DFT results

Formula, Symmetry, Method, Remark, Phonon-limited resistivity at 373 K (along a) [μΩ cm], Phonon-limited resistivity at 373 K (along b) [μΩ cm], Phonon-limited resistivity at 373 K (along c) [μΩ cm], Phonon-limited resistivity at 373 K (averaged over directions) [μΩ cm]
intermetallic CaAu₂, Imma, PBEsol + Boltzmann transport, the same calculation in r2SCAN missed its lab check, 10.6, 19.0, 14.1, 13.8
molybdenum cobalt boride (MoCo₂B₄), Immm, r²SCAN + Boltzmann transport, this method missed its lab check, 14.8, 12.3, 20.3, 15.1